DFT results

Compound & Space group & Case & Theory & Work function Φ [eV] \\
\hline
Fe5Co4Ge & C2/m & (201) surface & r²SCAN & 4.3 \\
Ga2 Mn1 & P1̄ & (121) face & r²SCAN & 4.2 \\